Computed values

1. amorphous In-Ga-Zn-O (In:Ga:Zn = 1:3:2), O atom (bonded to 1 Ga and 2 Zn; to 1 In, 1 Ga and 2 Zn without the defect; 1.90 Å from the defect) at an O vacancy holding one H (charge -1; as H on metal; the missing O was bonded to 2 Ga and 1 Zn; nearest metals Zn at 1.2 Å, Ga at 1.8 Å, Ga at 2.2 Å, Zn at 3.1 Å and Zn at 3.6 Å): r²SCAN (remark: not checked against measurements; a learned potential made the glass; metals trap two of the electrons, and in HSE06 such forms are almost never as stable as charge +1; includes a lasting rearrangement of the glass; without the cell's charged background, about 0.2 eV higher per unit of positive charge; with the core hole its sign may differ) O 1s binding energy shift without final-state effects, relative to the O average in the defect-free film -0.23 eV, defect-induced initial-state shift in the O 1s binding energy of the same atom 0.01 eV
2. a-InGaZnO4 obtained at a quenching rate of 270 K ps⁻¹, O atom (bonded to 2 In and 2 Zn; 2.79 Å from the defect) at interstitial H (charge +1; as a hydroxyl; nearest metals Zn at 2.4 Å, In at 2.6 Å, Ga at 2.6 Å, In at 2.8 Å and In at 2.9 Å): r²SCAN (remark: not checked against measurements; a learned potential made the glass; without the cell's charged background, about 0.2 eV higher per unit of positive charge; with the core hole its sign may differ) O 1s binding energy shift without final-state effects, relative to the O average in the defect-free film -0.52 eV, defect-induced initial-state shift in the O 1s binding energy of the same atom -0.02 eV
3. amorphous In-Ga-Zn-O (In:Ga:Zn = 1:1:2), O atom (bonded to 2 In and 1 Zn; to 2 In and 2 Zn without the defect; 2.81 Å from the defect) at an O vacancy (charge +2; the missing O was bonded to 1 In, 1 Ga and 2 Zn; nearest metals Zn at 2.4 Å, In at 2.4 Å, Zn at 2.6 Å, Ga at 2.8 Å and Ga at 3.6 Å): r²SCAN (remark: not checked against measurements; a learned potential made the glass; includes a lasting rearrangement of the glass; without the cell's charged background, about 0.2 eV higher per unit of positive charge; with the core hole its sign may differ) O 1s binding energy shift without final-state effects, relative to the O average in the defect-free film -0.37 eV, defect-induced initial-state shift in the O 1s binding energy of the same atom -0.19 eV
4. a-GaZnO (Ga:Zn = 1:2), O atom (bonded to 2 Ga and 1 Zn; 3.52 Å from the defect) at an O vacancy (charge 0; the missing O was bonded to 1 Ga and 2 Zn; nearest metals Zn at 1.4 Å, Ga at 1.5 Å, Zn at 2.2 Å, Ga at 3.2 Å and Ga at 3.5 Å): r²SCAN (remark: not checked against measurements; a learned potential made the glass; with the core hole its sign may differ) O 1s binding energy shift without final-state effects, relative to the O average in the defect-free film 0.24 eV, defect-induced initial-state shift in the O 1s binding energy of the same atom 0.02 eV
5. amorphous In-Ga-Zn-O (In:Ga:Zn = 1:3:6), O atom (bonded to 1 In and 2 Zn; 3.63 Å from the defect) at an O vacancy holding one H (charge +1; as H on metal; the missing O was bonded to 2 In, 1 Ga and 1 Zn; nearest metals In at 1.8 Å, Zn at 2.2 Å, Ga at 2.2 Å, In at 2.5 Å and Zn at 3.4 Å): r²SCAN (remark: not checked against measurements; a learned potential made the glass; includes a lasting rearrangement of the glass; without the cell's charged background, about 0.2 eV higher per unit of positive charge; with the core hole its sign may differ) O 1s binding energy shift without final-state effects, relative to the O average in the defect-free film -0.50 eV, defect-induced initial-state shift in the O 1s binding energy of the same atom -0.06 eV
6. Ga2O3 in the amorphous state, O atom (bonded to 3 Ga; 3.43 Å from the defect) at an O vacancy (charge 0; the missing O was bonded to 3 Ga; nearest metals Ga at 1.5 Å, Ga at 1.7 Å, Ga at 2.0 Å, Ga at 2.8 Å and Ga at 3.1 Å): r²SCAN (remark: not checked against measurements; a learned potential made the glass; with the core hole its sign may differ) O 1s binding energy shift without final-state effects, relative to the O average in the defect-free film 0.70 eV, defect-induced initial-state shift in the O 1s binding energy of the same atom 0.29 eV
7. amorphous In-Ga-Zn oxide (In:Ga:Zn = 2:1:1), O atom (bonded to 2 In and 2 Ga; 3.01 Å from the defect) at an O vacancy (charge 0; the missing O was bonded to 2 In and 2 Zn; nearest metals In at 1.3 Å, In at 1.8 Å, Zn at 2.3 Å, Zn at 2.7 Å and Ga at 3.5 Å): r²SCAN (remark: not checked against measurements; a learned potential made the glass; includes a lasting rearrangement of the glass; with the core hole its sign may differ) O 1s binding energy shift without final-state effects, relative to the O average in the defect-free film -0.33 eV, defect-induced initial-state shift in the O 1s binding energy of the same atom -0.18 eV
8. a-GaZnO (Ga:Zn = 1:5), O atom (bonded to 4 Zn; 2.63 Å from the defect) at an O vacancy holding one H (charge -1; as H on metal; the missing O was bonded to 4 Zn; nearest metals Zn at 1.8 Å, Zn at 1.8 Å, Zn at 2.2 Å, Zn at 2.7 Å and Zn at 3.3 Å): r²SCAN (remark: not checked against measurements; a learned potential made the glass; metals trap two of the electrons, and in HSE06 such forms are almost never as stable as charge +1; without the cell's charged background, about 0.2 eV higher per unit of positive charge; with the core hole its sign may differ) O 1s binding energy shift without final-state effects, relative to the O average in the defect-free film 0.53 eV, defect-induced initial-state shift in the O 1s binding energy of the same atom 0.34 eV
9. amorphous In-Ga-Zn oxide (In:Ga:Zn = 5:1:3), O atom (bonded to 2 In, 1 Ga and 1 Zn; 3.43 Å from the defect) at interstitial H (charge +1; as a hydroxyl; nearest metals Zn at 2.3 Å, In at 2.6 Å, In at 2.7 Å, In at 2.7 Å and Zn at 3.0 Å): r²SCAN (remark: not checked against measurements; a learned potential made the glass; without the cell's charged background, about 0.2 eV higher per unit of positive charge; with the core hole its sign may differ) O 1s binding energy shift without final-state effects, relative to the O average in the defect-free film 0.64 eV, defect-induced initial-state shift in the O 1s binding energy of the same atom 0.03 eV
10. amorphous In-Ga-Zn-O (In:Ga:Zn = 1:1:4), O atom (neighbours Ga at 1.86 Å (which has 4 O), Zn at 1.94 Å (4 O), In at 2.21 Å (5 O); 2.61 Å from the defect) at an O vacancy (charge +2; the missing O was bonded to 2 In and 2 Zn; nearest metals Zn at 2.4 Å, In at 2.4 Å, In at 2.4 Å, Zn at 2.9 Å and Zn at 3.4 Å): r²SCAN (remark: not checked against measurements; a learned potential made the glass; without the cell's charged background, about 0.2 eV higher per unit of positive charge; with the core hole its sign may differ) O 1s binding energy shift without final-state effects, relative to the O average in the defect-free film 0.64 eV, defect-induced initial-state shift in the O 1s binding energy of the same atom 0.60 eV
11. amorphous In-Ga-Zn-O (In:Ga:Zn = 3:1:2), O atom (bonded to 3 In and 1 Zn; 3.92 Å from the defect) at interstitial H (charge +1; as a hydroxyl; nearest metals Zn at 2.4 Å, In at 2.5 Å, In at 2.7 Å, Ga at 3.0 Å and In at 3.0 Å): r²SCAN (remark: not checked against measurements; a learned potential made the glass; without the cell's charged background, about 0.2 eV higher per unit of positive charge; with the core hole its sign may differ) O 1s binding energy shift without final-state effects, relative to the O average in the defect-free film 0.16 eV, defect-induced initial-state shift in the O 1s binding energy of the same atom 0.09 eV
12. a-InGaO (In:Ga = 2:1), O atom (bonded to 3 In; 2.98 Å from the defect) at an O vacancy holding one H (charge -1; as H on metal; the missing O was bonded to 2 In and 1 Ga; nearest metals In at 1.8 Å, In at 2.2 Å, Ga at 2.9 Å, Ga at 3.2 Å and Ga at 3.2 Å): r²SCAN (remark: not checked against measurements; a learned potential made the glass; it may ionize in a larger cell; metals trap two of the electrons, and in HSE06 such forms are almost never as stable as charge +1; without the cell's charged background, about 0.2 eV higher per unit of positive charge; with the core hole its sign may differ) O 1s binding energy shift without final-state effects, relative to the O average in the defect-free film -0.46 eV, defect-induced initial-state shift in the O 1s binding energy of the same atom 0.14 eV
13. amorphous In-Ga-Zn-O (In:Ga:Zn = 4:2:3), O atom (bonded to 1 In, 1 Ga and 1 Zn; to 2 In, 1 Ga and 1 Zn without the defect; 3.19 Å from the defect) at an O vacancy (charge +2; the missing O was bonded to 2 In and 2 Zn; nearest metals Zn at 2.3 Å, In at 2.5 Å, Zn at 2.6 Å, In at 3.1 Å and In at 3.3 Å): r²SCAN (remark: not checked against measurements; a learned potential made the glass; without the cell's charged background, about 0.2 eV higher per unit of positive charge; with the core hole its sign may differ) O 1s binding energy shift without final-state effects, relative to the O average in the defect-free film 0.44 eV, defect-induced initial-state shift in the O 1s binding energy of the same atom 0.02 eV
14. a-InZnO (In:Zn = 1:2), O atom (bonded to 1 In and 2 Zn; 1.80 Å from the defect) at interstitial H (charge +1; as a hydroxyl; nearest metals Zn at 2.3 Å, In at 2.6 Å, In at 2.8 Å, In at 2.9 Å and Zn at 3.2 Å): r²SCAN (remark: not checked against measurements; a learned potential made the glass; without the cell's charged background, about 0.2 eV higher per unit of positive charge; with the core hole its sign may differ) O 1s binding energy shift without final-state effects, relative to the O average in the defect-free film 0.21 eV, defect-induced initial-state shift in the O 1s binding energy of the same atom 0.51 eV
15. amorphous In-Zn oxide (In:Zn = 5:1), O atom (bonded to 3 In; 2.92 Å from the defect) (the lower in shift of 2 such) at interstitial H (charge -1; as H on metal; nearest metals In at 1.8 Å, In at 2.6 Å, In at 2.7 Å, In at 3.0 Å and In at 3.1 Å): r²SCAN (remark: not checked against measurements; a learned potential made the glass; usually not the lowest form at this charge; without the cell's charged background, about 0.2 eV higher per unit of positive charge; with the core hole its sign may differ) O 1s binding energy shift without final-state effects, relative to the O average in the defect-free film -0.58 eV, defect-induced initial-state shift in the O 1s binding energy of the same atom -0.23 eV
16. amorphous In-Ga-Zn-O (In:Ga:Zn = 2:1:2), O atom (bonded to 1 In, 1 Ga and 2 Zn; 2.86 Å from the defect) at an O vacancy holding one H (charge -1; as H on metal; the missing O was bonded to 1 In, 1 Ga and 1 Zn; nearest metals Ga at 1.8 Å, Zn at 2.0 Å, In at 2.5 Å, Zn at 3.0 Å and Zn at 3.3 Å): r²SCAN (remark: not checked against measurements; a learned potential made the glass; it may ionize in a larger cell; metals trap two of the electrons, and in HSE06 such forms are almost never as stable as charge +1; includes a lasting rearrangement of the glass; without the cell's charged background, about 0.2 eV higher per unit of positive charge; with the core hole its sign may differ) O 1s binding energy shift without final-state effects, relative to the O average in the defect-free film 0.36 eV, defect-induced initial-state shift in the O 1s binding energy of the same atom 0.21 eV
17. a-GaZnO (Ga:Zn = 5:1), O atom (bonded to 3 Ga; 2.60 Å from the defect) at an O vacancy holding one H (charge +1; as H on metal; the missing O was bonded to 3 Ga; nearest metals Ga at 1.8 Å, Ga at 2.2 Å, Ga at 2.4 Å, Ga at 3.3 Å and Ga at 3.5 Å): r²SCAN (remark: not checked against measurements; a learned potential made the glass; without the cell's charged background, about 0.2 eV higher per unit of positive charge; with the core hole its sign may differ) O 1s binding energy shift without final-state effects, relative to the O average in the defect-free film 0.07 eV, defect-induced initial-state shift in the O 1s binding energy of the same atom 0.10 eV
18. a-InGaO (In:Ga = 3:1), O atom (bonded to 4 In; to 3 In without the defect; 2.47 Å from the defect) at interstitial H (charge -1; as H on metal; nearest metals In at 1.8 Å, In at 2.0 Å, Ga at 2.4 Å, In at 2.9 Å and In at 3.5 Å): r²SCAN (remark: not checked against measurements; a learned potential made the glass; usually not the lowest form at this charge; includes a lasting rearrangement of the glass; without the cell's charged background, about 0.2 eV higher per unit of positive charge; with the core hole its sign may differ) O 1s binding energy shift without final-state effects, relative to the O average in the defect-free film 0.10 eV, defect-induced initial-state shift in the O 1s binding energy of the same atom -0.01 eV
19. amorphous In-Ga-Zn-O (In:Ga:Zn = 3:1:1), O atom (bonded to 2 In and 2 Ga; 3.72 Å from the defect) at an O vacancy holding two H (charge +2; as one H on metal and a hydroxyl; the missing O was bonded to 3 In; nearest metals In at 1.8 Å, In at 2.5 Å, In at 2.7 Å, Zn at 3.3 Å and In at 3.5 Å): r²SCAN (remark: not checked against measurements; a learned potential made the glass; without the cell's charged background, about 0.2 eV higher per unit of positive charge; with the core hole its sign may differ) O 1s binding energy shift without final-state effects, relative to the O average in the defect-free film 0.31 eV, defect-induced initial-state shift in the O 1s binding energy of the same atom 0.11 eV
20. amorphous In-Ga-Zn-O (In:Ga:Zn = 10:1:1), O atom (neighbours Ga at 1.87 Å (which has 5 O), In at 2.09 Å (6 O), In at 2.19 Å (5 O)), defect-free, quenched sample 3: r²SCAN (remark: not checked against measurements; a learned potential made the glass) O 1s binding energy shift without final-state effects, relative to the O average in the defect-free film 0.00 eV
21. a-InZnO (In:Zn = 1:1), O atom (bonded to 4 Zn; 3.99 Å from the defect) at interstitial H (charge -1; as a hydroxyl; nearest metals Zn at 2.4 Å, Zn at 2.6 Å, Zn at 2.7 Å, Zn at 2.7 Å and Zn at 2.9 Å): r²SCAN (remark: not checked against measurements; a learned potential made the glass; it may ionize in a larger cell; metals trap two of the electrons, and in HSE06 such forms are almost never as stable as charge +1; includes a lasting rearrangement of the glass; without the cell's charged background, about 0.2 eV higher per unit of positive charge; with the core hole its sign may differ) O 1s binding energy shift without final-state effects, relative to the O average in the defect-free film 0.46 eV, defect-induced initial-state shift in the O 1s binding energy of the same atom 0.21 eV
22. a-InGaO (In:Ga = 1:1), O atom (bonded to 1 In and 2 Ga; 2.54 Å from the defect) at an O vacancy holding one H (charge +1; as H on metal; the missing O was bonded to 1 In and 2 Ga; nearest metals Ga at 1.7 Å, In at 2.2 Å, Ga at 2.8 Å, In at 3.4 Å and Ga at 3.6 Å): r²SCAN (remark: not checked against measurements; a learned potential made the glass; includes a lasting rearrangement of the glass; without the cell's charged background, about 0.2 eV higher per unit of positive charge; with the core hole its sign may differ) O 1s binding energy shift without final-state effects, relative to the O average in the defect-free film 0.49 eV, defect-induced initial-state shift in the O 1s binding energy of the same atom 0.04 eV
23. a-GaZnO (Ga:Zn = 2:1), O atom (bonded to 2 Ga and 2 Zn; 3.39 Å from the defect) at an O vacancy (charge 0; the missing O was bonded to 3 Ga; nearest metals Ga at 1.6 Å, Ga at 1.7 Å, Ga at 2.4 Å, Ga at 2.8 Å and Zn at 3.1 Å): r²SCAN (remark: not checked against measurements; a learned potential made the glass; includes a lasting rearrangement of the glass; with the core hole its sign may differ) O 1s binding energy shift without final-state effects, relative to the O average in the defect-free film -0.20 eV, defect-induced initial-state shift in the O 1s binding energy of the same atom -0.29 eV
24. amorphous In-Ga-Zn-O (In:Ga:Zn = 2:2:1), O atom (neighbours Ga at 1.84 Å (which has 4 O), In at 2.20 Å (6 O), In at 2.32 Å (6 O), In at 2.40 Å (5 O)), defect-free, quenched sample 3: r²SCAN (remark: not checked against measurements; a learned potential made the glass) O 1s binding energy shift without final-state effects, relative to the O average in the defect-free film 0.23 eV